Computed values

orthorhombic NiSi in #62, helium at an interstitial site, most favorable position, He surrounded by 4 Si and 6 Ni atoms | r²SCAN | q_Bader(He) -0.16 e | Bader atomic volume of helium 3.6 Å^3
TaN(001)/a-Al2O3/TaN(001) stack with 4.8 extra O atoms per nm², O atom (bonded to 3 Al at 1.81 to 1.86 Å; 5.1 Å into the amorphous Al2O3 from the electrode's outer plane) in a stack | r2SCAN ΔSCF (remark: atoms' shifts narrowly missed their lab check; one small model of the interface; the stack has a lower, rebuilt form; the oxide's binding energies are probably too high) | binding energy of the oxygen 1s core level from the Fermi energy, calibrated using one experimental line 532.20 eV
(101) face of alpha-cristobalite SiO2 carrying 4.9 hydroxyls per square nanometre as single silanols, O atom (in Cl3H2HfO3Ti; bonded to Ti and Hf) of the adsorbed product of the step Hf-O-H* + TiCl4 → Hf-O-TiCl3* + HCl (earlier: HfCl4 binds at O-H and loses Cl as HCl, then H2O replaces the grafted group's Cl with OH, releasing HCl (three times)), 0.61 nm⁻² coverage | r2SCAN on r2SCAN+rVV10 geometries (remark: the product may have lower forms) | initial-state Bader charge of O (no core hole) -1.12 e | QTAIM charge of O in the presence of the core hole, including the hole's charge -0.70 e | Bader electrons gained by the adsorbate upon core-hole creation (overestimates the charge transfer) 0.13
unsupported (001) nanosheet comprising 6 cationic layers of orthorhombic Pca21-ZrO2, polar axis: c, cell area: 27 Å², NH3 uptake: 1 per face per cell, face labels: as-cut polarization | LDA on r2SCAN+rVV10 geometries (remark: not checked against measurements; the film left that phase as it relaxed, and what it became depends on the search; rough, as the bare film leaves this phase) | energy of adsorption on the initially bare film, per NH3 (negative when energetically favoured) -2.103 eV